PET-MAD-S 1.6 (machine-learned potential) predicts that Al2GeS [I-42d] has a bulk modulus of 70 GPa.

PET-OMAD-S (machine-learned potential) gives HfGe2TiO8 [Cmm2] a bulk modulus of 218 GPa.

DFT (PBEsol) gives Cr8Al3C [P422] a bulk modulus of 199 GPa.

PET-MAD-S 1.6+D3(BJ) (machine-learned potential) predicts that Cs3SbS3 [R3m] has a bulk modulus of 15 GPa.

DFT (PBEsol) predicts that Rh6CuNiAl4 [I4/mmm] has a bulk modulus of 217 GPa.

DFT (PBEsol) predicts that ScTiFe4 [F-43m] (remark: doubtful) has a bulk modulus of 160 GPa.

DFT (PBEsol) predicts that Ta2VCo3 [R-3m] has a bulk modulus of 260 GPa.

DFT (PBEsol) predicts that ZrTi2AgN [P4/mmm] has a bulk modulus of 172 GPa.

PET-OMat-S (machine-learned potential) predicts that V6Cr3Mo [Amm2] has a bulk modulus of 200 GPa.

MACE-MPA-0 (machine-learned potential) predicts that SrCaIn4O8 [F-43m] has a bulk modulus of 112 GPa.

EAM (force field) gives Pd7Ni [Fm-3m] a bulk modulus of 192 GPa.

SevenNet-l3i5 (machine-learned potential) gives AlScGe2O7 [C2] a bulk modulus of 147 GPa.

PET-OMat-S (machine-learned potential) gives Sc2ZrZnN [P4/mmm] a bulk modulus of 115 GPa.

DFT (PBEsol) predicts that Ga3AlN3Sb [R3m] has a bulk modulus of 121 GPa.

PET-OMat-S (machine-learned potential) gives Zr4Ga3Si5 [Cm] a bulk modulus of 107 GPa.

MACE-MPA-0 (machine-learned potential) gives Ba3GeS4O [R3m] a bulk modulus of 43 GPa.

DFT (PBEsol) gives RbLiS [P4/nmm] a bulk modulus of 27 GPa.

SevenNet-l3i5 (machine-learned potential) predicts that Au6TeSe6 [R-3m] (remark: doubtful: the cell is unstable against strain in DFT) has a bulk modulus of 61 GPa.

PET-OMat-S (machine-learned potential) predicts that Y4RuCo [I422] has a bulk modulus of 68 GPa.

DFT (PBEsol) gives ScGaAl2N4 [Pmm2] a bulk modulus of 180 GPa.

PET-OMAD-S (machine-learned potential) predicts that BaZn3Ga [I4mm] has a bulk modulus of 49 GPa.

DFT-LDA gives CaAg2Te2 [P-3m1] a bulk modulus of 57 GPa.

HSE06+D3(BJ) predicts that Th3Te3H3IBr2 [Cm] has a bulk modulus of 38 GPa.

PET-MAD-S 1.6 (machine-learned potential) gives InGaAl2Sb4 [P3m1] a bulk modulus of 48 GPa.